Crystal & Space group & System & Method & Remark & Result & experimental value \\
\hline
L12 Pd3Au & Pm-3m & +2% biaxial strain in the (110) plane, other dimensions held & DFT (PBEsol) & without LO-TO splitting & ω_max(Γ) 191 1/cm & - \\
In2AlAs2Sb & No. 44 & -1% strain applied along the [001] axis & CHGNet 0.3.0 (machine-learned potential) & without LO-TO splitting & ω_max(Γ) 258 1/cm & - \\
InGaSSe & No. 156 & (0001) plane strained biaxially by +2.4%, remaining dimensions unchanged & PW91 & - & computed smallest direct gap 0.351 eV & - \\
ZrTiSi2 & No. 31 & (001) plane strained biaxially by -2.4%, remaining dimensions unchanged & DFT (PBEsol) & - & computed VBM–CBM gap 0.00 eV & - \\
Ga5As3Sb2 & No. 8 & (001) in-plane biaxial strain of -2.4% & DFT (PBEsol) & - & lattice constant a 13.37 Å; b-axis length 4.040 Å; lattice parameter c 10.13 Å; mass density 5.614 g/cm³; mean nearest-neighbor separation 2.463 Å; d_min(Sb–first shell) 2.580 Å & - \\
Sn3Ge4Te7 & No. 12 & - & DFT (PBE) & doubtful: the gap is so narrow that the bands may be crossed or inverted & computed smallest direct gap 0.114 eV & - \\
ScInGa2O6 & No. 164 & - & MACE-MPA-0+D3(BJ) (machine-learned potential) & - & elastic stiffness c44 97.82 GPa; polycrystalline Poisson's ratio ν (Hill average) 0.309; longitudinal acoustic velocity (polycrystalline average) 6.925 km s⁻¹; aggregate shear-wave velocity V_S 3.642 km s⁻¹; Θ_D (elastic) 537.6 K & - \\
MoReTe4 & No. 187 & 1.5 GPa & rVV10 & doubtful: the k-mesh, or the interpolation on it, may be too coarse & electronic DOS g(E_F) 0.653 states/eV per atom; spin polarization near the Fermi level 32.55 % & - \\
WSiGe2 & No. 115 & - & DFT (PBEsol) & - & mass density 6.770 g/cm³; mean nearest-neighbor separation 2.415 Å; lattice constant a 3.805 Å; lattice parameter c 6.050 Å; avg. NN distance at the Ge site (4 neighbors) 2.431 Å & - \\
B2 ScAl & Pm-3m & +1.2% biaxial strain in the (001) plane & PET-OMAD-S (machine-learned potential) & without LO-TO splitting & ω_max(Γ) 288 1/cm & - \\
Ti3WCo8 & R3m & - & SevenNet-l3i5 (machine-learned potential) & - & Voigt–Reuss–Hill shear modulus 75.21 GPa; modulus of elasticity (Hill average) 200.0 GPa; elastic stiffness c11 300.2 GPa; elastic stiffness c12 147.2 GPa; elastic stiffness c13 135.7 GPa; elastic stiffness c33 319.3 GPa & - \\
delta3-MoN & - & - & DFT-LDA & - & electronic density of states near the Fermi level (within about 0.4 eV) 0.383 states/eV per atom & - \\
alpha-InI3O9 & - & - & PW91 & - & computed VBM–CBM gap 3.34 eV & - \\
tetragonal CsO2 & - & (001) in-plane biaxial strain of -2% & r2SCAN meta-GGA & - & lattice constant a 4.282 Å; lattice parameter c 7.264 Å; mass density 4.112 g/cm³; mean nearest-neighbor separation 1.875 Å; (001) out-of-plane strain 0.327 % & unstrained CsO2 (C11, I4/mmm): a = 6.28 Å (face-centred tetragonal cell); unstrained CsO2 (I4/mmm): density = 3.77 g/cm³ (292 K, pycnometry in toluene) \\
BaMnSbBi & I4/mmm & - & HSE06 hybrid DFT & - & magnetic moment per atom 0.00 μ_B/atom & - \\
BaSnGe3O9 & No. 188 & (10-10) in-plane biaxial strain of +2.4% & rigid-ion Morse (force field) & - & E(ε) − E(0) 10.34 meV per atom; average in-plane stress (σ_xx + σ_yy)/2 (tensile > 0) 4.238 GPa & - \\
Ca2GdAu14Sb & No. 156 & - & PBE+U & - & enthalpy of formation -0.42 eV per atom & - \\
PbSe & - & 2D sheet & DFT (PBE) & - & effective mass of electrons 0.12 m0 & - \\
WSTe & No. 186 & - & GW (G0W0@PBE) & - & computed VBM–CBM gap 0.78 eV & - \\
HfTa2Fe & No. 123 & - & DFT-LDA & - & magnetic moment per atom 0.10 μ_B/atom & - \\
Cd6Se5Te & No. 8 & (100) in-plane biaxial strain of +0.8% & DFT (PBEsol) & - & effective mass of electrons 0.06 m0 & - \\
K2NaAlF6 & No. 225 & (111) plane strained biaxially by +2%, remaining dimensions unchanged & PBE+D3(BJ) & doubtful & hole effective mass (harmonic mean over directions) 3.966 m0 & - \\
TiWCN & No. 143 & 10 GPa & DFT (PBE) & - & average volume per atom 10.6 Å^3/atom & - \\
Au2Ni2Pd2InGe & No. 156 & - & DFT (PBEsol) & - & lattice constant a 2.900 Å; lattice parameter c 33.51 Å; mass density 12.40 g/cm³; mean nearest-neighbor separation 2.582 Å; d_min(Pd–first shell) 2.585 Å; distance from Pd to its farthest first-shell neighbor 2.900 Å & - \\